DFT results

6-cation-layer unsupported (101) slab of anatase TiO$_2$ (space group I41/amd), 2×1 cell, bare, doped with 1 Be for Ti and 1 O vacancy per 39 Å² cell, dopants in the second cation layer by r2SCAN on r2SCAN+rVV10 geometries (remark: the same calculation in r2SCAN+rVV10 missed its lab check) -> E(Be at site) − E(Be at mid-film), negative if favorable -0.173 eV per Be